Simulation summary

[r2SCAN+rVV10] Ti2InN MAX phase: enthalpy of formation = -1.26 eV/atom
[r2SCAN+rVV10] barium indium arsenide (BaInAs) (Pnma): shear modulus of elasticity = 25 GPa, E-modulus = 62 GPa